With HSE06, we obtain for the point defect Pd_i in c-BN (with the pure elements as reservoirs) (remark: a lower state may be missing; not converged with the cell's size; a hybrid suits this metal reservoir poorly; not checked against measurements) a formation energy for EF in the middle of the band gap of 18.07 eV, a favoured charge state with the Fermi energy at the middle of the band gap of 0.00 e, a defect formation energy of the 0 charge state for EF at the valence band edge of 18.07 eV and a defect formation energy of the -2 charge state for EF at the valence band edge of 27.69 eV. With HSE06, we obtain for the point defect Gd_Ti in rhombohedral BaTiO3 (with the pure elements as reservoirs) (remark: a hybrid suits this metal reservoir poorly; the guest's 4f shell is frozen; not checked against measurements) a formation energy for EF in the middle of the band gap of 1.33 eV, a favoured charge state with the Fermi energy at the middle of the band gap of -1 e, a defect formation energy of the +1 charge state for EF at the valence band edge of 1.84 eV and a defect formation energy of the -1 charge state for EF at the valence band edge of 3.41 eV.